DFT results

Calculations on L21 TiCu2Al with HISS yield a bulk modulus B of 147 GPa.
Calculations on monoclinic Hf5Fe in C2/m (uniaxially strained by +1.5% along [001], zero transverse strain) with PBEsol yield a N(E) within ~0.2 eV of E_F of 1.074 states/eV per atom, a strain energy of 2.070 meV/atom and a uniaxial stress (tension positive) of 2.382 GPa.
With v2-sregTM, we obtain for tetragonal CoIn2S4 in I-4 a net magnetization of 0.4 μB per atom.
Calculations on monoclinic Pb3Hg3S2Se4 in Cm with PBEsol yield a cell volume per atom of 31 A^3/atom.